Computed values

Cu3AuIn8 [Pm-3m]; DFT (r2SCAN) (remark: doubtful); AuIn2–CuIn2 mixing energy (Fm-3m endmembers as reference): -1.604 meV per atom